{"formula": "wurtzite GaN", "sg": "#186", "case": "rhenium on the gallium site, defect charge +2, spin magnetic moment 2 μB", "xc": "DFT (PBEsol)", "remark": "from a small supercell, whose images affect the defect strongly", "on-site force constant of Re along the softest direction [eV/Å²]": 26.2, "on-site IFC of Re (intermediate axis) [eV/Å²]": 30.8, "largest eigenvalue of the on-site force-constant matrix of Re [eV/Å²]": 30.8}
{"formula": "amorphous In-Ga-O with In:Ga = 1:2", "case": "O atom (bonded to 1 In and 3 Ga at 1.92 to 2.23 Å), sample 8, generated by quenching, no defect introduced", "xc": "r2SCAN meta-GGA", "remark": "such values missed their lab check; a learned potential made the glass", "C_Q(¹⁷O) [MHz]": -2.05, "asymmetry parameter η of the electric field gradient tensor": 0.39}
{"formula": "MoS2", "sg": "P63/mmc", "case": "2H polytype, in tension along [2-1-10], other stresses relaxed", "xc": "r2SCAN+rVV10", "remark": "the structure may change to another form before the highest stress", "gap between the layers (at 15.3% tensile strain) [Å]": 3.035, "gap between the layers (at 15.6% tensile strain) [Å]": 2.964, "gap between the layers (at 15.9% tensile strain) [Å]": 2.926, "gap between the layers (at 16.2% tensile strain) [Å]": 2.950, "gap between the layers (at 16.9% tensile strain) [Å]": 2.965, "gap between the layers (at 17.5% tensile strain) [Å]": 2.937}
{"formula": "β-Si₃N₄", "case": "complex of magnesium on the silicon site and an interstitial hydrogen atom, overall spin moment 1 μB when the defect charge is 0, 0 μB when it is -1, metastable arrangement when it is 0", "xc": "HISS", "generalized coordinate change ΔQ, charge states 0/-1 [amu^½ Å]": 1.14, "max. atomic displacement, 0/-1 [Å]": 0.11}
{"formula": "cubic Mo", "sg": "#229", "case": "yttrium on a lattice site", "xc": "optB86b-vdW on r2SCAN geometries", "remark": "not checked against measurements", "E_sol(Y) vs. bulk Y [eV]": 1.30}
{"formula": "wurtzite AlN", "case": "carbon on the nitrogen site, charge +4, Cs symmetry, local vibrational mode: the only one, mainly a stretch of N-C", "xc": "r2SCAN meta-GGA", "harmonic vibrational frequency [cm-1]": 1426, "ω_harm (¹²C → ¹³C at the defect's C) [cm-1]": 1395, "harmonic wavenumber after ¹⁴N → ¹⁵N isotope substitution at an N site 1.29 Å from the defect C atom [cm-1]": 1405}
{"formula": "hexagonal BN", "case": "complex of carbon on the nitrogen site and magnesium on the boron site, at the measured lattice, charge +1, spin 1/2, about Cs symmetry, nucleus: N with 3 B at 1.44 to 1.45 Å, 2.45 Å from the atom with the most spin, mean of 2 alike, the higher in isotropic coupling's size of 2 such", "xc": "HSE06 hybrid DFT", "p-orbital spin population in the atom's PAW sphere [electrons]": 0.025}
{"formula": "Gd-doped antipolar orthorhombic Pbca HfO₂ with 6.25% Gd on the cation sites and 1.56% charge-compensating O vacancies on the O sites", "case": "in-plane lattice fixed to the polar phase's (111) plane at -2% biaxial strain, most stable orientation of this phase, one Hf₃₀Gd₂O₆₃ special quasirandom structure", "xc": "r2SCAN+rVV10", "remark": "not checked against measurements", "shortest lattice parameter of the pseudocubic cell [Å]": 4.998, "middle pseudocubic lattice parameter [Å]": 5.041, "longest pseudocubic lattice constant [Å]": 5.191}